Computed values

zinc-blende gallium monoarsenide (F-43m, no. 216), vacancy–N defect pair (V_{As}–N_{As}), charge +3, atom: As with 4 Ga at 2.45 to 2.51 Å, 3.9 Å from the defect
functional: PBEsol ΔSCF on r2SCAN geometries
remark: such values missed their lab check; one k-point can split like atoms by about 0.3 eV
core-level As 3d binding-energy shift (relative to the perfect crystal): 0.73 eV